Calculated properties

Within HSE06-D3(BJ)//r2SCAN+rVV10 with a ωB97M-V cluster correction, the etch step (*O)SiF3 + PF3(g) → *OPF2 + SiF4(g) (PF3 breaking the last Si-O back bond; once the site has reacted with 1 HF) on low-quartz SiO2 (0001) surface covered with geminal silanols at 9.7 OH groups per nm² (1.44 nm² cell) (remark: not checked against measurements; a better way to the gas may need less) is found to have a desorption energy of the gaseous product of 0.28 eV.